| Compound | Symmetry | Functional | Bulk modulus B [GPa] |
|---|---|---|---|
| Mg6FeO8 (magnesium iron oxide) | Fm-3m | r²SCAN | 149 |
| TaOsB (tantalum osmium boride) | Pmma | r2SCAN+rVV10 | 335 |
| Ba2Ca3Al5Si5 (barium calcium aluminum silicide) | P-6m2 | r²SCAN | 56 |
| TlCu3Se2 (thallium copper selenide) | C2/m | r²SCAN | 45 |
| P4O8 | C2/c | r2SCAN+rVV10 | 18 |
| La3SnSi (lanthanum tin silicide) | Cmmm | r2SCAN+rVV10 | 55 |
| BaCdGeTe4 | Ama2 | r²SCAN | 24 |
| HfMnSb2 (hafnium manganese antimonide) | P-3m1 | GGA-PBEsol | 75 |
| Be2Ge2AsP3 | C2 | r2SCAN+rVV10 | 89 |
| CuPdAsSe2 | Cmc21 | r2SCAN+rVV10 | 97 |
| NaNdTiO4 (sodium neodymium titanium oxide) | P4/nmm | r²SCAN | 126 |
| Nd10In3Te3 (neodymium indium telluride) | P-62m | r2SCAN+rVV10 | 57 |
| W15Rh48Cu | Fmm2 | r²SCAN | 307 |
| Ti2Si3 (titanium silicide) | Pmmn | r²SCAN | 142 |
| Bi7TaSi8O28 | P1 | r²SCAN | 79 |
| CdGa4Bi4S (cadmium gallium bismuth sulfide) | R3m | r²SCAN | 45 |
| KClF4 | I4/mcm | r2SCAN+rVV10 | 28 |
| CeIrGeO | P4/nmm | r²SCAN | 96 |
| GdIr2B2 (gadolinium iridium boride) | Fddd | r²SCAN | 208 |
| intermetallic Hf2TcOs | Fm-3m | r²SCAN | 218 |
| In3AsSe3 | Cm | r2SCAN+rVV10 | 33 |
| AuBr3 (gold bromide) | P21/c | r2SCAN+rVV10 | 15 |
| Ca2Al3Si (calcium aluminum silicide) | R-3m | r²SCAN | 66 |
| Mg2Cr3O8 (magnesium chromium oxide) | P63mc | r2SCAN+U | 156 |
| V8C7 (vanadium carbide) | P4332 | r²SCAN | 262 |
| intermetallic BaAg2Zn3 | Cmcm | r²SCAN | 57 |
| Sr24Ca7MnO32 | R3m | r²SCAN | 93 |
| ordered Bi2Te2.5S0.5 | R-3m | r2SCAN+rVV10 | 30 |
| NaSr2Ge3O8(OH) | P-1 | r²SCAN | 70 |
| Zr4GaC3 (zirconium gallium carbide) | P63/mmc | r²SCAN | 168 |
| intermetallic Th4PdAg | I422 | r2SCAN+rVV10 | 84 |
| ordered Hf0.75Zr0.25O2 | P1 | r²SCAN | 218 |